Computed values

intermediate on the gas-phase potential energy surface for Ir(CH2CHCH2)(CO)3 + Si2H6 → Ir(SiH3)(CO)3 + SiH3CH2CHCH2, spin singlet, Ir-C retained and Ir-Si formed, other reacting bonds absent by ωB97X-D3(BJ) → Si–C distance (bond formed in the reaction) 3.03 angstrom, bond order (Mayer) of the Si–C bond formed on going from reactants to products 0.10
the reaction Co(EtCp)2(g) + 2 SiH3CH3(g) → CoSi2(s) + 2 cyclo[C(CHCH3)CHCHCHCH](g) + C2H4(g) + 5 H2(g) by RPBE//rev-vdW-DF2 (remark: this method missed its lab check, putting depositions too far uphill) → ΔE_rxn (electronic) 2.03 eV, reaction free energy ΔG(T = 200 °C, pi = 1 bar for each gas) -1.51 eV, reaction free energy ΔG(T = 300 °C, pi = 1 bar for each gas) -2.12 eV, reaction free energy ΔG(T = 400 °C, pi = 1 bar for each gas) -2.74 eV